[r2SCAN] YbCuSb [P63/mmc]: centre of gravity of the occupied Sb 5s states with respect to the Fermi energy = -10.48 eV, n(Sb 5p) per atom summed over filled states = 3.9, centre of gravity of the occupied Sb 5p states with respect to the Fermi energy = -3.53 eV